Computed values

When a pair made of Ta on the Hf site and Sr on the Hf site in o-HfO2 (Pca2_1) (charge -2, spin 1/2, about C1 symmetry, nucleus: Ta with 7 O at 1.90 to 2.30 Å, part of the defect and with the most spin) is calculated with PBEsol on HSE06 geometries (remark: the electron may be partly the host's own), the Voronoi spin population of the atom is 0.604 electrons.